CrPd$_4$(110) surface (space group I4/m, tetragonal), d$_{slab}$ = 8.6 Å by DFT-PBEsol (remark: not the ground state) → electron work function 4.81 eV
ScPtGa(010) surface (space group Pnma, orthorhombic), d$_{slab}$ = 4.3 Å by DFT-PBEsol → electron work function 4.30 eV
BaRh$_2$In, slab cut parallel to the (10$\bar{1}$0) plane, film thickness ~12 Å, plane indexed on the ordered lattice, Cu replacing the outermost Rh atoms by DFT (LDA) → electron work function 2.98 eV
Ta$_2$WMo$_8$(001) surface (space group C2/m, monoclinic), d$_{slab}$ = 13.6 Å by DFT-HSE06 → electron work function 3.61 eV